DFT results

Task: estimate the r2SCAN meta-GGA result for AgAlGeO4 [I-4] (remark: doubtful).
Answer: hole mass (harmonic mean over directions) 3.687 m_e

Task: estimate the MS0 result for ZnScZr2 [P4mm] (on the lattice of MgScZr2).
Answer: density of states within about 0.2 eV of the Fermi level 1.183 states/eV per atom and mean Fermi velocity 2.022 10⁵ m/s

Q: What does v2-sregTM give for Sn4S3Se3Te2 [P3m1]?
A: The density of states within about 0.4 eV of the Fermi level is 0.249 states/eV per atom.

Q: What does PET-OMat-S (machine-learned potential) give for Ti2WPt [Fm-3m]?
A: The formation energy is -0.5 eV/atom.

Task: estimate the optB88-vdW result for Ti2TaAl3 [P2/m].
Answer: density of states within about 0.2 eV of the Fermi level 0.666 states/eV per atom

Task: estimate the DFT (PBEsol) result for CaAuO2 [C2/m].
Answer: hole mass (harmonic mean over directions) 0.598 m_e, shear modulus (Hill average) 39.41 GPa, Young's modulus (Hill average) 104.9 GPa, Poisson's ratio (Hill average) 0.331 and longitudinal speed of sound in a polycrystal 4.390 km/s

Task: estimate the DFT (PBEsol) result for Be4CdZn3S8 [P3m1].
Answer: formation energy -0.9 eV/atom

Q: What does DFT-LDA give for Zn3SeTe2 [Cc]?
A: The hole mass (harmonic mean over directions) is 0.201 m_e.

Task: estimate the PET-OMat-S (machine-learned potential) result for La2Ag3Zn [Cm].
Answer: shear modulus (Hill average) 16.46 GPa, Young's modulus (Hill average) 44.76 GPa, Poisson's ratio (Hill average) 0.360, longitudinal speed of sound in a polycrystal 3.140 km/s, transverse speed of sound in a polycrystal 1.469 km/s and elastic Debye temperature 170.2 K

Q: What does MACE-MPA-0 (machine-learned potential) give for Sr2PtO4 [Cmmm]?
A: The volume is 17 Å³/atom.

Q: What does rSCAN give for Hf3VN [Pm-3m]?
A: The density of states within about 0.2 eV of the Fermi level is 0.693 states/eV per atom.

Q: What does r2SCAN meta-GGA give for Mg2Zn2SeTe3 [P-4m2]?
A: The formation energy is -0.8 eV/atom.

Q: What does DFT (PBEsol) give for Y4HfZrN6 [C2/m] (-3.6% biaxial strain in the (001) plane, other dimensions held) (remark: without LO-TO splitting)?
A: The highest zone-center phonon frequency is 620 cm-1.

Task: estimate the DFT-LDA result for TaS2 [R-3m] (-1.6% biaxial strain in the (0001) plane).
Answer: lowest optical phonon at the zone centre (negative if imaginary) 234.0 cm⁻¹

Q: What does DFT (PBEsol) give for TiRuCN [I-4m2]?
A: The formation energy is -0.4 eV/atom.

Q: What does PET-MAD-S 1.6 (machine-learned potential) give for MgZnTl2F6 [Fm-3m]?
A: The volume is 14 Å³/atom.

Task: estimate the r2SCAN meta-GGA result for Pb2GeSiS8 [C2/m].
Answer: volume 22 Å³/atom

Task: estimate the PET-OMAD-S (machine-learned potential) result for VAgGa2 [P4/mmm].
Answer: lowest optical phonon at the zone centre (negative if imaginary) 36.63 cm⁻¹

Q: What does HSE03 give for LaBiRuAlO6 [R3]?
A: The net magnetic moment is 0.1 μB/atom.

Task: estimate the optB88-vdW result for In3AlNAs3 [Cm] (remark: doubtful: it includes the strain energy of another functional's geometry).
Answer: formation energy -0.2 eV/atom

Task: estimate the r2SCAN meta-GGA result for LuAl [Pm-3m] (+1.6% [001] uniaxial strain, lateral dimensions fixed) (remark: doubtful: the differences between the cells may be largely numerical noise or rounding).
Answer: lowest optical phonon at the zone centre (negative if imaginary) 224.3 cm⁻¹

Task: estimate the r2SCAN meta-GGA result for ScZr2 [I4/mmm] (remark: doubtful).
Answer: mean Fermi velocity 2.440 10⁵ m/s

Task: estimate the DFT-LDA result for Sr2ZnO3 [Immm].
Answer: formation energy -2.5 eV/atom

Task: estimate the r2SCAN meta-GGA result for ScNiF6 [R-3].
Answer: lattice constant a 5.149 Å, lattice constant c 13.53 Å, density 3.489 g/cm³, mean distance to the nearest neighbour 1.909 Å, shortest distance from Sc to its first shell of neighbours 2.019 Å and longest distance from Sc to its first shell of neighbours 2.019 Å